r²SCAN run on 4H-SiC with aluminum doping of 10^19.2 cm⁻³ for a growth temperature of 1600 °C and an anion share of 1 finished: log10 of the free hole concentration p in cm⁻³ = 18.44, acceptor ionization energy E_A = 0.160 eV, log10 of the compensating charge concentration in cm⁻³ = 12.71, log₁₀ of the solute saturation concentration in cm⁻³ = 20.07, dopant supersaturation = -0.621 eV